{"formula": "Pb2ZrSnO6", "sg": "Amm2", "case": "-3% biaxial strain in the (100) plane, other dimensions held", "xc": "DFT (LDA)", "mean electron effective mass [m_e]": 0.31}
{"formula": "MoTe2", "sg": "P2_1/m, No. 11", "xc": "r²SCAN+rVV10", "density of states within about 0.4 eV of the Fermi level [states/eV per atom]": 0.322}
{"formula": "Mg2ZnO3", "sg": "P-3m1, No. 164", "case": "uniaxially strained by -1% along [0001]", "xc": "DFT (LDA)", "remark": "without LO-TO splitting", "highest zone-center phonon frequency [cm-1]": 638}
{"formula": "ordered ZnSe0.4Te0.6", "sg": "I-4m2, No. 119", "xc": "DFT-PBE", "bulk modulus [GPa]": 48}